Calculations on SnF4 adsorbate on the (101) surface of α-cristobalite SiO2 with a single silanol coverage of 4.9 per nm² (adsorbed without dissociation, 0.61/nm²) with RPBE-D3//r2SCAN+rVV10 (remark: the same calculation in r2SCAN+rVV10 missed its lab check) yield an adsorption energy (negative if bound) of -0.89 eV.